Simulation summary

Q: What does HSE06 hybrid DFT give for a Mg–C defect pair (MgSi–CSi) in beta-Si<sub>3</sub>N<sub>4</sub> (charge -1, spin 1/2, about C1 symmetry, nucleus: Mg with 4 N at 1.94 to 2.02 Å, part of the defect, 3.24 Å from the atom with the most spin) (remark: the isotropic part lacks core polarization)?
A: The principal ²⁵Mg hyperfine value (smallest in size) is 0.99 MHz, the principal ²⁵Mg hyperfine value (middle in size) is 1.26 MHz and the principal ²⁵Mg hyperfine value (largest in size) is 1.39 MHz.

Q: What does r2SCAN meta-GGA give for Ti on Hf's site next to a vacancy of O in HfSiO4 [I41/amd] (charge +2) (remark: such values missed their lab check)?
A: The initial-state O 1s binding-energy shift from the perfect crystal (one atom 3.9 Å from the defect's centre) is 0.78 eV and the initial-state O 1s binding-energy shift from the perfect crystal (one atom 5.2 Å from the defect's centre) is 1.55 eV.

Q: What does r²SCAN+rVV10//rev-vdW-DF2 give for an adlayer of CO on Al/Cu-terminated θ-CuAl2(101) (1.41 nm² cell) (remark: not checked against measurements; at best metastable in rev-vdW-DF2; a forced packing, past saturation)?
A: The mean adsorption energy per adsorbate (negative if bound) (15.6 per nm²) is -0.59 eV.

Q: What does HSE06 hybrid DFT give for a Se–Pt defect pair (SeSi–PtSi) in diamond cubic Si [Fd-3m] (charge +1, spin 1/2, about C1 symmetry, nucleus: Si with 4 Si at 2.35 to 2.36 Å, 5.97 Å from the atom with the most spin) (remark: sensitive to the k-mesh; rough, as it's sensitive to the k-mesh; the isotropic part lacks core polarization)?
A: The isotropic ²⁹Si hyperfine coupling a is -22.7 MHz and the axial ²⁹Si hyperfine coupling b (A∥ = a + 2b) is -3.57 MHz.

Q: What does HSE06 hybrid DFT give for interstitial Ru (Ru<sub>i</sub>) in 4H-SiC (4H polytype, charge -1, spin 1/2, about C1 symmetry, nucleus: Si with 3 C at 1.85 to 1.96 Å and 1 Ru at 2.16 Å, 2.16 Å from the atom with the most spin)?
A: The net spin on the atom (in its Voronoi cell) is 0.027 electrons, the net s spin on the atom (in its PAW sphere) is 0.004 electrons and the net p spin on the atom (in its PAW sphere) is 0.008 electrons.

Task: estimate the DD-PBE0 on HSE06 geometries result for a Zn–Nb defect pair (ZnSn–NbSn) in rutile SnO<sub>2</sub> [P4<sub>2</sub>/mnm] (charge +1, spin 1, about C1 symmetry, nucleus: Sn with 6 O at 2.02 to 2.21 Å, 3.69 Å from the atom with the most spin).
Answer: net spin on the atom (in its Voronoi cell) -0.007 electrons

Task: estimate the HISS + transition-state theory with a kT/h prefactor result for a non-defective Si-O bond near the SiO<sub>2</sub>-on-Si<sub>0.5</sub>Ge<sub>0.5</sub>(001) interface (Si<sub>0.5</sub>Ge<sub>0.5</sub> strained to Si) (0.6 Å into the Si0.5Ge0.5 from interface 1, total charge 0, reaction: Si-O + NH3 → Si-NH2 + H-O) (remark: one path at one site in one model; the bonds that change differ from those named; not checked against measurements).
Answer: log10 of the zero-point-corrected forward rate per second (at 125 °C) -7.3, log10 of the zero-point-corrected forward rate per second (at 400 °C) 1.2, log10 of the zero-point-corrected reverse rate per second (at 125 °C) 10.4 and log10 of the zero-point-corrected reverse rate per second (at 400 °C) 11.7

Q: What does LAK on r²SCAN geometries give for an O atom (bonded to 3 Ga; 2.99 Å from the defect) at an O vacancy holding one H (charge +1; as H on metal; the missing O was bonded to 3 Ga; nearest metals Ga at 1.7 Å, Ga at 1.9 Å, Ga at 2.3 Å, Ga at 3.0 Å and Ga at 3.7 Å) in amorphous Ga2O3 (remark: such values missed their lab check; a learned potential made the glass)?
A: The quadrupole coupling C_Q of ¹⁷O is 5.93 MHz.

Task: estimate the r2SCAN meta-GGA result for a vacancy–B defect pair (VN–BAl) in wurtzite AlN (spin state with total moment 0 μB for defect charge +1 and 1 μB for defect charge 0) (remark: such values missed their lab check).
Answer: relaxation energy (charge +1, from the geometry of charge 0) 0.99 eV, Huang Rhys factor (charge +1, from the geometry of charge 0) 12, effective phonon energy (charge +1, along the +1/0 configuration coordinate) 78 meV, relaxation energy (charge 0, from the geometry of charge +1) 0.77 eV, Huang Rhys factor (charge 0, from the geometry of charge +1) 9.9 and effective phonon energy (charge 0, along the +1/0 configuration coordinate) 71 meV

Q: What does ωB97X-D3(BJ) give for the prereaction complex for gas-phase formation of Ga(NH<sub>2</sub>)<sub>3</sub> and CH<sub>4</sub> from Ga(CH<sub>3</sub>)(NH<sub>2</sub>)<sub>2</sub> and NH<sub>3</sub> by protonolysis (multiplicity = 1)?
A: The entropy at 298 K and 1 bar relative to the separated reactants is -144.2 J/(mol K) and the total Hirshfeld charge on the first reactant's atoms is -0.25 e.

Task: estimate the harmonic transition-state theory on r²SCAN+rVV10//rev-vdW-DF2 result for the reaction Ru(CH3C(CH2)CH3)Cl(CO)3* → RuCl(CO)3* + CH3C(CH2)CH3* on Al/Ru-terminated RuAl(110) (remark: the same calculation in rev-vdW-DF2 missed its lab check on barriers; a ligand is bound by another atom than usual; the barrier may be far too high, as the path may not begin at the reactant's lowest pose; the slab's lower magnetic state isn't used).
Answer: log10 of the forward rate constant in s⁻¹ (200 °C) -1.5, log10 of the forward rate constant in s⁻¹ (300 °C) 1.4 and log10 of the forward rate constant in s⁻¹ (400 °C) 3.4

Q: What does DD-RSH-CAM give for As at the F position (AsF) in CaF<sub>2</sub> [Fm-3m]?
A: The displacement of the As atom from the lattice site (charge +4) is 2.06 Å.

Q: What does PBEsol ΔSCF on r²SCAN+rVV10 geometries give for a surface Ta atom (bonded to 5 N, and to Br of the adsorbate; 0.5 Å below the adsorbate-free surface's top heavy atom; one of 2 alike) beside reacted Br2 (split into 2 × Br (on Ta)) on bare cubic TaN(100), distorted (coverage 0.65 per nm²) (remark: its lab check passed, but had no case like this; the thin slab distorts; the surface is metastable, as it has a lower form; the slab is probably too thin, so it may be 0.4 eV off; other products may be lower)?
A: The core-level Ta 4f7/2 binding-energy shift (relative to the substrate's own line) is -0.09 eV.

Q: What does HSE06 hybrid DFT give for an added As atom (bonded to 3 O at 1.75 to 1.83 Å; 4.7 Å into the amorphous SiO2 from the interface at the Si face (0001) of 4H-SiC) at a Si dangling bond (backed by three O) with As in place of the Si (charge 0; 4.7 Å into the amorphous SiO2 from the interface at the Si face (0001) of 4H-SiC) in a stack of SiO<sub>2</sub> on the polar planes of SiC (4H polytype) (remark: one small model of the interface)?
A: The intrinsic-atomic-orbital (IAO) charge of As (ground state) is 1.33 e.

Task: estimate the r2SCAN meta-GGA result for a vacancy–C defect pair (VB–CB) in hexagonal BN (at the measured lattice, charge -2, C1 symmetry, local vibrational mode: the only one, mainly a stretch of N-C).
Answer: share of the mode's kinetic energy (on the defect's C) 0.45, share of the mode's kinetic energy (on an N 1.28 Å from the defect's C) 0.36 and angle of the motion from the c axis (for the defect's C) 85 degrees

Q: What does ωB97M-V/SMD//B3LYP-D4 give for the third intermediate along the aqueous H<sub>2</sub>F<sub>3</sub>⁻ etching pathway of silicon nitride, modeled as Si-N bond cleavage in the Si(NH<sub>2</sub>)F<sub>2</sub>-NHSiH<sub>3</sub> cluster (3 further explicit waters, etchant at 1 mol/L, associative path; at this point: adduct)?
A: The Si-N Wiberg bond order (bond to the leaving group) is 0.68, the intrinsic atomic orbital charge on the central Si is 1.89 e, the intrinsic atomic orbital charge on the leaving N is -1.19 e and the Si-O Wiberg bond order (new bond) is 0.39.

Task: estimate the LAK on r²SCAN geometries result for an O atom (bonded to 4 In; 2.66 Å from the defect) at an O vacancy holding two H (charge 0; as two H on metals; the missing O was bonded to 3 In; nearest metals In at 2.1 Å, In at 2.2 Å, In at 2.2 Å, In at 3.0 Å and In at 3.4 Å) in a-InGaZnO (In:Ga:Zn = 4:1:1) (remark: such values missed their lab check; a learned potential made the glass).
Answer: quadrupole coupling C_Q of ¹⁷O -1.68 MHz

Q: What does RPBE on r²SCAN+rVV10 geometries give for a polar Pca2_1 Hf<sub>0.5</sub>Zr<sub>0.5</sub>O<sub>2</sub>(001) slab between the N faces of two TiN(111) electrodes shorted together (8 cation planes across the film, ordered alloy, misfit taken up by straining the rock-salt TiN, abrupt single-domain approximation, P measured from cubic fluorite, 1/2 O inserted per terminal cation at the top interface, upward polarization) (remark: not checked against measurements; an electrode reconstructed; an electrode reconstructed in the reference capacitor)?
A: The shift of the top interface's electron barrier from the stoichiometric interface's is -1.50 eV.

Q: What does LDA on r²SCAN+rVV10 geometries give for a polar Pca2_1 ZrO<sub>2</sub>(001) slab between the N faces of two WN(0001) electrodes shorted together (8-cation-layer monodomain film, abrupt interfaces, NiAs-type WN electrodes strained to match, cubic fluorite as the polarization reference) (remark: the same calculation in HSE06 missed its lab check; the electrode is strained by up to 6.8%; an electrode reconstructed)?
A: The electron barrier (interface that the polarization points away from) is 0.90 eV, the electron barrier (interface that the polarization points toward) is 2.86 eV and the hole barrier (interface that the polarization points toward) is 0.98 eV.

Task: estimate the DD-r²SCAN result for Si at the Y position (SiY) in C-type Y<sub>2</sub>O<sub>3</sub> (Y site surrounded by 6 O atoms averaging 2.28 Å away, m<sub>tot</sub>(q = 0) = 1 μB, m<sub>tot</sub>(q = -1) = 0 μB, q = 0 not in its ground-state configuration) (remark: it has rearranged away from the named sites; one charge is never the lowest (negative U); the host also self-traps holes; such values missed their lab check).
Answer: emission width at 0 K (hole capture at charge -1) 0.63 eV

Q: What does PBEsol on rescaled r²SCAN geometries give for interstitial B (B<sub>i</sub>) in VC [Fm-3m] (p(B<sub>2</sub>H<sub>6</sub>) = p(H<sub>2</sub>) = 1 bar, assuming no compound formation) (remark: not checked against measurements; run without spin, though r2SCAN would give the crystal moments; beyond the dilute limit, so only a formal value)?
A: The log10 of the solubility in B atoms per host atom (800 °C) is -1.8.

Task: estimate the r²SCAN+rVV10 result for tetragonal (P4mm) PbTiO<sub>3</sub>(001) sandwiched between SrO-terminated SrRuO<sub>3</sub>(001) electrodes under short-circuit conditions (t = 17 cation planes, TiO<sub>2</sub> termination, cubic SrRuO<sub>3</sub> perovskite electrodes at the film's in-plane lattice constant, abrupt monodomain slab, complete Nb substitution of the film's top terminal cation plane, P away from the top, planes counted from the top) (remark: not checked against measurements).
Answer: density of states at the Fermi level in cation plane 13 0.36 per eV per cation, density of states at the Fermi level in cation plane 14 0.0051 per eV per cation, density of states at the Fermi level in cation plane 15 0.54 per eV per cation, density of states at the Fermi level in cation plane 16 0.0064 per eV per cation and density of states at the Fermi level in cation plane 17 0.42 per eV per cation

Task: estimate the ωB97M-V/SMD//B3LYP-D4 result for the first transition state in the aqueous cleavage of the Si-N bond of Si(NH2)2-NH in the ring Si(NH2)2NH(SiH2NH)3 (a cluster model of silicon nitride) by water (helped by H3PO4) (3 further explicit waters, etchant at 1 mol/L, associative path; at this point: Si-O forms).
Answer: Si-N Wiberg bond order (bond to the leaving group) 0.83, intrinsic atomic orbital charge on the central Si 1.75 e, intrinsic atomic orbital charge on the leaving N -1.17 e and Si-O Wiberg bond order (forming bond) 0.04

Task: estimate the HSE06 on r²SCAN geometries result for an In atom (bonded to 6 O at 2.08 to 2.27 Å) in a-InGaZnO (In:Ga:Zn = 2:1:3) (defect-free, melt-quenched sample 5) (remark: such values missed their lab check, which had only other elements; a learned potential made the glass).
Answer: quadrupole coupling C_Q of ¹¹⁵In 210 MHz